Calculated properties

Q: What does BLYP give for CdPb<sub>2</sub>SeTe<sub>2</sub>(11-20) [P3m1, #156] (6.6 Å film)?
A: The ionisation energy is 4.60 eV.

Task: estimate the HSE06+D3 result for a sheet of CdSn2I6 [C2/m] (2 layers).
Answer: ionisation energy 6.16 eV

Task: estimate the PBEsol result for ordered CdS<sub>0.2</sub>Se<sub>0.2</sub>Te<sub>0.6</sub>(010) [Cm, #8] (6.7 Å film).
Answer: ionisation energy 5.45 eV

Task: estimate the rVV10 result for a freestanding sheet of ordered WS<sub>1.5</sub>Te<sub>0.5</sub> [Cm, #8] (2 layers) (remark: doubtful).
Answer: ionisation energy 5.85 eV

Q: What does optB88-vdW give for ordered W<sub>0.5</sub>Mo<sub>0.5</sub>SiC<sub>2</sub>(11-20) [P3m1, #156] (7.7 Å film)?
A: The ionisation energy is 4.84 eV.

Q: What does r2SCAN+rVV10 give for a sheet of FePb2C6N6 [P-3] (2 layers)?
A: The ionisation energy is 4.57 eV.

Task: estimate the TASK result for the Bi<sub>Ge</sub> defect in a sheet of Ge<sub>2</sub>AlTaO<sub>6</sub> (1 in 6) (remark: doubtful).
Answer: ionisation energy 3.54 eV

Q: What does rVV10 give for a freestanding sheet of MnPbBr<sub>4</sub> [P2/m, #10] (1 layer)?
A: The ionisation energy is 6.31 eV.

Q: What does r2SCAN give for AgNaF<sub>2</sub>(100) [R-3m, #166] (13.6 Å film)?
A: The ionisation energy is 6.05 eV.

Q: What does HSE06 give for a (100) film of BaZrN2 (about 10 Å thick, with Sr for the outermost Ba)?
A: The ionisation energy is 3.38 eV.

Q: What does r2SCAN+rVV10 give for Sn<sub>2</sub>Pb<sub>3</sub>SSe<sub>4</sub>(100) [I4/mmm, #139] (4.2 Å film)?
A: The ionisation energy is 4.90 eV.

Task: estimate the HSE06 result for ordered InGaS<sub>0.5</sub>Te<sub>2.5</sub>(010) [Cm, #8] (6.2 Å film) (remark: doubtful: the cells may differ in a second way, such as a distortion that only some of them made, so their differences needn't come from the stated change).
Answer: ionisation energy 5.79 eV